a free-standing (010) film of 8 cation layers cut from monoclinic (P21/c) HfO2, bare by r²SCAN+rVV10 (remark: not checked against measurements) → surface energy γ (mean of both faces) 1.8 J m⁻², energy above the bulk monoclinic (P21/c) polymorph 373.5 meV per cation, magnitude of the vacuum potential step across the slab 0.00 eV
single Ir adatom at an A-type step on Ir(111) with Ta in every other edge site by transition-state theory on PBEsol with r²SCAN+rVV10's prefactor (remark: the same calculation in r2SCAN+rVV10 missed its lab check on barriers; the added element's arrangement is assumed) → ledge-diffusion hop rate per path along the step bottom at 25 °C 2.9e-11 s⁻¹, ledge-diffusion hop rate per path along the step bottom at 100 °C 1.3e-06 s⁻¹, ledge-diffusion hop rate per path along the step bottom at 250 °C 0.26 s⁻¹, ledge-diffusion hop rate per path along the step bottom at 400 °C 230 s⁻¹
bare α-Al2O3(0001), surface O atom (bonded to 2 Al, and to W of the adsorbate; 0.3 Å above the adsorbate-free surface's top heavy atom) beside reacted WF6 (split into F4W (on Al and O) and 2 × F (on Al)), coverage 0.73 per nm² by r²SCAN on r²SCAN+rVV10 geometries (remark: other products may be lower) → ground-state QTAIM charge of O -1.29 e
one layer of pseudomorphic Pd on W(110) by RPBE (remark: the added element's arrangement is assumed) → work function 4.2 eV
amorphous SiO2 with one OH group to six Si (modelled as Si36O75H6), reaction Si-O + H2O → Si-OH + H-O of one molecule with one Si-O bond, at one 1.61 Å bond picked as typical, with the attacked Si bonded to 4 O, and the leaving O to 2 Si at an angle of 171° to the bond by transition-state theory on r²SCAN+rVV10 (remark: not checked against measurements; the glass is a bond-switching model; may be several orders of magnitude too high; rough, as the saddle's unstable mode wasn't resolved; no tunnelling or back reaction) → common logarithm of the rate constant in s⁻¹ at T = 25 °C, given a molecule neighboring the bond -14.3, log10 per-bond rate (s⁻¹, equilibrated with 1 bar of gas, 25 °C) -15.9
Ir(111)/Ru(0001) (coherent interface, interfacial solute: F), one solute atom per 0.77 nm², matched at 1:1 surface cells, rotated by 0°, Ru strained by 0.5% and 0.5% by r2SCAN (remark: not checked against measurements; an idealized interface, with no sites tried inside the Ru) → segregation energy at the most stable site, relative to a substitutional site in bulk Ir (negative = favorable segregation) -0.43 eV
solution-phase reaction SiCl4 + HF → HCl + SiFCl3 (solvent: water), undissociated molecules at 1 mol/L in pure water, no explicit solvent by ωB97M-V/C-PCM//B3LYP-D4 (remark: checked against only a few measurements) → reaction Gibbs energy ΔrG at 25 °C -45.4 kJ/mol
product complex in the TaCl4 + SiCl4 abstraction channel of the gas-phase TaCl5 + SiCl3 reaction, doublet by PBE0-D3(BJ)//ωB97X-D3(BJ) (remark: not checked against measurements; strong spin-orbit coupling is left out) → ΔH(298 K) relative to separated reactants -81.6 kJ/mol
α-NbO2 in I41/a, Br on O's site, on the 16f site with 3 Nb neighbours at a mean 2.04 Å by HSE06 → nearest-neighbour Br–Nb distance, charge state +1 2.48 angstrom, bromine displacement from the lattice site in the +1 charge state 0.09 angstrom, nearest-neighbour Br–Nb distance, charge state 0 2.48 angstrom, bromine displacement from the lattice site in the 0 charge state 0.10 angstrom
Al3Sc (scandium trialuminide) in Pm-3m, Sc-site Nb at the (111) superlattice intrinsic stacking fault, with a shift of 1/3[-1-12] by RPBE on r²SCAN geometries (remark: not checked against measurements; the reference site may not be converged) → ΔE_seg (site adjacent to the fault plane, nearest position, negative = segregation favored) 0.021 eV, E_seg at the most stable site near the fault, negative for binding -0.046 eV
intermediate in the aqueous cleavage of the Si-N bond of Si(NH2)3-N(SiH3)2 (a cluster model of silicon nitride) by OH⁻ with N(CH3)4⁺, 3 further explicit waters, etchant at 1 mol/L, its parts already together, associative path; at this point: adduct by B3LYP-D4/C-PCM → Si–N distance to the leaving group 1.798 angstrom, length of the new Si-O bond 1.826 angstrom, ∠(new bond, bond to LG) 86 degrees
short-circuited IrO2(100)/Pca2_1-Hf0.5Zr0.5O2(001)/IrO2(100) heterostructure with each electrode terminated by its O plane, 8 cation planes thick, ordered alloy, rutile IrO2 strained to fit the film, abrupt single-domain model, polarization counted from cubic fluorite, polarized from bottom to top, with one O moved from the film's outermost layer into the electrode at the top interface, one per 79 Å², neutral cell by r²SCAN+rVV10 (remark: not checked against measurements; an electrode reconstructed; the film became distorted at an interface) → electron donation from the defect to the bottom electrode (BE) atoms by Bader partitioning -0.01, net electrons gained by the top electrode's host atoms from the defect (QTAIM) 0.55, Bader charge of the moved O -0.45 e, depth of the moved O past the electrode's first metal plane 0.52 Å
a free-standing (112) film of 6 cation layers cut from anatase (I41/amd) TiO2, in-plane lattice relaxed, with areas as cut, bare by r²SCAN+rVV10 (remark: not checked against measurements) → ECoN in cation layer 1 from the surface (mean of both sides) 4.2, ECoN in cation layer 2 from the surface (mean of both sides) 5.9, ECoN in cation layer 3 from the surface (mean of both sides) 5.9
Lu-doped rocksalt AlN with 25% of the cation sites substituted, stress-free, one quasi-random Al36Lu12N48 cell by HSE06 on r²SCAN+rVV10 geometries (remark: the same calculation in r2SCAN+rVV10 missed its lab check) → total energy relative to the wurtzite structure 308.6 meV per formula unit
dried a-SiO2 with strained, exposed Si atoms and 1.4 free OH groups per nm², Cl atom (bonded to Hf; one of 4 alike) of intact adsorbed HfCl4, coverage 0.69 per nm² by HSE06 ΔSCF on r²SCAN+rVV10 geometries (remark: its lab check passed, but had no case like this; one small patch, and a learned potential made the glass; the surface is metastable, as it has a lower form; at best metastable, as a reacted form is lower) → Cl 2p3/2 XPS binding energy referred to the vacuum level of the surface before adsorption and calibrated to a single measured peak 204.99 eV
R3m-phase InGaZnO4 doped on the Ga site at Ta/(Ta + Ga) = 25 at.% (3.1×10²¹ Ta atoms/cm³), crystal with Ga and Zn in separate layers, periodic array of neutral dopants, at the undoped r2SCAN lattice, no spin-orbit coupling by TASK on r²SCAN geometries (remark: not checked against measurements) → mean energy of the minority-spin Ta d level in the conduction band (above the valence band edge) 6.15 eV, bottom of the minority-spin Ta d level in the conduction band (above the valence band edge) 5.59 eV, top of the minority-spin Ta d level in the conduction band (above the valence band edge) 6.70 eV, occupied fraction of the Ta d-derived minority-spin level inside the conduction band 0.0 %, share on Ta of the minority-spin Ta d level in the conduction band 57 %